DFT results

LDA gives AlBAs2 (P-6m2) a volume of 21.0 Å3/atom.
PBE predicts that trigonal Cd1 O2 Zn1 (P3m1) has a volume of 14.5 Å3/atom.
PET-OMat-S (machine-learned potential) gives tetragonal Co1 Fe6 Pt1 (P4/mmm) (under biaxial strain of +1% in the (001) plane) a volume of 12.4 Å3/atom.
SevenNet-0+D3(BJ) (machine-learned potential) gives monoclinic Hf1 Pt1 Se4 (P2/m) (under biaxial strain of -2.4% in the (100) plane) a volume of 21.3 Å3/atom.